{"formula": "Zr3C2", "sg": "R-3c", "xc": "DFT-LDA", "average DOS within approximately ±0.4 eV of the Fermi level [states/eV per atom]": 0.615}